Q: What does transition-state theory on r2SCAN+rVV10 give for the reaction Ru(chd)(CO)3 → Ru(chd)(CO)2* + CO* (Ru(chd)(CO)3 = tricarbonyl(1,3-cyclohexadiene)ruthenium) at a full inhibitor layer of ethanol (bound by EtOH → C2H5O* + ½ H2; 5.7 per nm²), less one molecule per cell, on bare ruthenium(0001) (1.57 nm² cell, gas at 10 Pa) (remark: not checked against measurements; from a constrained structure, not a true saddle; the inhibitors move aside, over an unknown barrier; the rate leaves out the wait in a deeper state, so may be far too fast; the top may be a constrained point on the way into the layer; with estimated vibrations)?
A: The log10 of the prefactor of the reaction from the adsorbed state in s⁻¹ (250 °C) is 10.6 and the log10 of the rate constant of the reaction from the adsorbed state in s⁻¹ (250 °C) is 3.2.